Calculated properties

When BC₂N (P222₁) (biaxially strained by -2.4% in the (010) plane) is calculated with PBE0, the calculated band gap is 4.12 eV. Experiment gives unstrained BC2N (phase not stated) a band gap of 2.0 eV.